HfCl4 adsorbed on a full inhibitor layer of CF3C2H4SH (bound by CF3C2H4SH + OH* → C3H4SF3* + H2O; 3.3 per nm²), less one molecule per cell, on amorphous HfO2 with 6.7×10¹⁴ OH/cm² (surface cell area 1.19 nm²) was studied in HSE06-D3(BJ)//r²SCAN+rVV10 (remark: not checked against measurements; one patch of a glass that a learned potential made), where its energy change on adsorption of the intact molecule (negative if bound) equals -1.65 eV.
Within r²SCAN+rVV10, tetrakis(tert-butoxo)hafnium adsorbed on a full inhibitor layer of butanethiol (bound by BuSH → C4H9S* + ½ H2; 6.1 per nm²) on clean W(110) surface (surface cell area 1.48 nm²) (remark: not checked against measurements) is found to have an energy change on adsorption of the intact molecule (negative if bound) of -0.61 eV.
Within rev-vdW-DF2//r²SCAN+rVV10, Mo(CO)6 adsorbed on a full inhibitor layer of butyltrihydroxysilane (bound by Si(nBu)(OH)3 → SiC4H11O3* + ½ H2; 5.6 per nm²) on bare TiN(100) (1.78 nm² cell) (remark: not checked against measurements) is found to have an energy change on adsorption of the intact molecule (negative if bound) of -0.26 eV.